RPBE//r2SCAN+rVV10 predicts that bis(ethylcyclopentadienyl)manganese adsorbed on clean Ru(0001) (lateral cell area: 1.01 nm²) (remark: not checked against measurements; crowded by its periodic images; the adsorbed molecule has a nearly broken bond; the gas's spin state is unsure) has an adsorption energy for molecular (undissociated) adsorption, negative if favorable of -0.85 eV.

r2SCAN+rVV10 gives tetrakis(ethylmethylamido)hafnium adsorbed on (-111) facet of monoclinic HfO2 bearing 2.3 terminal and 6.9 bridging chlorine atoms per square nanometer (lateral cell area: 1.31 nm²) (remark: not checked against measurements; includes the strain of a crowded layer) an adsorption energy for molecular (undissociated) adsorption, negative if favorable of -0.82 eV.

optB88-vdW//r2SCAN+rVV10 predicts that trimethoxy(propyl)silane adsorbed on wurtzite CoO(0001) with 5.7 bridging OH per nm² (a model of cobalt's native oxide) (1.40 nm² cell) (remark: not checked against measurements; includes a rearrangement of the surface; this method nearly closes the oxide's gap) has an adsorption energy for molecular (undissociated) adsorption, negative if favorable of -1.43 eV.

rev-vdW-DF2//r2SCAN+rVV10 gives Mo(CO)6 adsorbed on a full inhibitor layer of pivalic acid (bound by tBuCOOH → C5H9O2* + ½ H2; 3.9 per nm²), less one molecule per cell, on clean TiN(100) (lateral cell area: 1.78 nm²) (remark: not checked against measurements; its electronic state is in doubt) an adsorption energy for molecular (undissociated) adsorption, negative if favorable of -0.30 eV.

ωB97M-V//r2SCAN+rVV10 predicts that H2 adsorbed on methylated amorphous SiO2 (a model of SiOCH), with 2.8 Si-CH3 and 1.4 OH per nm², carrying the product of O-H* + CoCp(CO)2 → O-Co(CO)2* + CpH (lateral cell area: 1.45 nm²) (remark: not checked against measurements; a structure isn't fully relaxed; one patch of a glass that a learned potential made; the slab may have a lower form) has an adsorption energy for molecular (undissociated) adsorption, negative if favorable of -0.30 eV.

HSE06-D3(BJ)//r2SCAN+rVV10 gives tetrakis(dimethylamido)hafnium adsorbed on a full inhibitor layer of aniline (bound by aniline + OH* → C6H6N* + H2O; 4.9 per nm²) on hydroxylated wurtzite ZnO(0001), with 5.6 bridging OH per nm² (1.44 nm² cell) (remark: not checked against measurements; the polar slab has an unscreened field) an adsorption energy for molecular (undissociated) adsorption, negative if favorable of -0.71 eV.

rev-vdW-DF2//r2SCAN+rVV10 gives MoCl5 adsorbed on a full inhibitor layer of phenol (bound by phenol → C6H5O* + ½ H2; 2.7 per nm²), less one molecule per cell, on clean W(110) (lateral cell area: 1.48 nm²) (remark: not checked against measurements) an adsorption energy for molecular (undissociated) adsorption, negative if favorable of -4.12 eV.

rev-vdW-DF2//r2SCAN+rVV10 gives (ethylcyclopentadienyl)(pyrrolyl)ruthenium adsorbed on a full inhibitor layer of aniline (bound by aniline → C6H6N* + ½ H2; 5.4 per nm²) on bare Cu(111) (1.48 nm² cell) (remark: not checked against measurements) an adsorption energy for molecular (undissociated) adsorption, negative if favorable of -0.46 eV.

r2SCAN+rVV10 predicts that bis(ethylcyclopentadienyl)ruthenium adsorbed on a full inhibitor layer of butanal (bound by butanal → C4H7O* + ½ H2; 6.1 per nm²), less one molecule per cell, on clean Co(0001) (lateral cell area: 1.47 nm²) (remark: not checked against measurements; the reference layer relaxed to a lower form) has an adsorption energy for molecular (undissociated) adsorption, negative if favorable of -0.58 eV.

rev-vdW-DF2//r2SCAN+rVV10 gives HfCl4 adsorbed on a full inhibitor layer of butanethiol (bound by BuSH → C4H9S* + ½ H2; 5.0 per nm²), less one molecule per cell, on Mo(110), with half a layer of O in threefold hollows (2×1) (1.82 nm² cell) (remark: not checked against measurements; the reference layer relaxed to a lower form) an adsorption energy for molecular (undissociated) adsorption, negative if favorable of -0.38 eV.

HSE06-D3(BJ)//r2SCAN+rVV10 predicts that H2 adsorbed on β-Si3N4(0001) with 6.0 OH and 6.0 NH per nm², carrying the product of O-H* + Mo(NMe2)4 → O-Mo(NMe2)3* + HNMe2 (1.50 nm² cell) (remark: not checked against measurements; a bond of the adsorbed molecule is much longer than in the gas; the precursor's own reaction is doubtful; the slab has a lower form) has an adsorption energy for molecular (undissociated) adsorption, negative if favorable of 0.22 eV.